First-principles data

Al1 Co2 Zr2 (space group P4/mbm) / r2SCAN / E_f: -0.36 eV/atom
Cl6 Sr1 Te1 (space group R-3) / r²SCAN+rVV10 / Te 5s orbital occupancy per atom: 2.0 / barycentre of the filled part of the Te 5s band referenced to the valence band edge Ev: -10.32 eV / Te 5p orbital occupancy per atom: 2.5 / Cl 3p orbital occupancy per atom: 5.5 / barycentre of the filled part of the Cl 3p band referenced to the valence band edge Ev: -1.81 eV
ordered Rb0.5K1.5AuBi (space group Pm) / r²SCAN+rVV10 / convex hull distance ΔE_hull: 3 meV/atom / E_coh: 2.53 eV/atom / crystallographic density Dx: 5.98 g/cm3 / E_form (SOC): -0.464 eV/atom
Ag1 Al3 Sc4 (space group Pmmm) / r2SCAN / B0: 83 GPa
Al1 Cu1 La1 Pt2 (space group I-4m2) / r2SCAN / plasma energy: 5.01 eV / root mean square (RMS) electron velocity on the Fermi surface: 6.74 ×10⁵ m/s / ρ0 × λ: 13.6 ×10⁻¹⁶ Ω m² / minimum plasma frequency: 4.24 eV / plasma frequency along the direction where it is highest: 5.35 eV / ρ0λ along the best axis: 11.9 ×10⁻¹⁶ Ω m²
Fr2 Li1 P1 S4 (space group Fddd) / r²SCAN+rVV10 / average electron effective mass: 0.92 m₀
Cs2 Mg5 Sn3 (space group I4/mmm) / r2SCAN / wavelength of the dip in R(λ): 440 nm / reflectance at the dip: 53 %
gallium (space group P-1) / r2SCAN / absorptive part of the interband relative permittivity at 0.5 eV: 75 / absorptive part of the interband relative permittivity at 0.75 eV: 47 / absorptive part of the interband relative permittivity at 1 eV: 42 / absorptive part of the interband relative permittivity at 1.25 eV: 42 / absorptive part of the interband relative permittivity at 1.5 eV: 40 / absorptive part of the interband relative permittivity at 2 eV: 36
Al1 Hf1 Ni1 Rh1 (space group F-43m) / r2SCAN / Al 3p orbital occupancy per atom: 2.4 / mean energy of the filled aluminum 3p states measured from the Fermi level: -3.53 eV
Ag1 In3 La2 Pd2 Y1 (space group Amm2) / r2SCAN / B0: 79 GPa
Ag6 F12 Th1 (space group R-3) / r2SCAN / Ag 4d PDOS at EF (states/eV/Ag atom): 1.17 / Th 6d PDOS at EF (states/eV/Th atom): 0.025 / Th 5f PDOS at EF (states/eV/Th atom): 0.019 / F 2p PDOS at EF (states/eV/F atom): 0.24
(NH4)2NaVF6 (space group C2/m) / r²SCAN+U shifted to the HSE06 gap / n(0): 1.47 / ε∞: 2.15 / n(589 nm): 1.47 / double refraction at long wavelengths: 0.038 / optical birefringence at 589 nm: 0.040 / reciprocal dispersive power: 84
Mg2Cu2In (space group P4/mbm) / r2SCAN / E_f: -0.10 eV/atom
K3AsSe4 (space group Pnma) / HSE06 / calculated Eg^dir: 2.23 eV / calculated SOC-corrected band gap: 2.22 eV
Bi2 Sb1 Zr6 (space group P-62m) / r2SCAN / 400–700 nm absorption cross section per volume of a sphere in water in the small-particle limit: 17 μm²/μm³ / 700–1350 nm absorption cross section per volume of a sphere in water in the small-particle limit: 3.9 μm²/μm³
Eu2SnS4 (space group Pbam) / r²SCAN+rVV10 / CIE 1976 lightness: 55 / CIELAB red-green coordinate a*: -2 / CIE b*: -2 / C* value in CIELAB color space: 3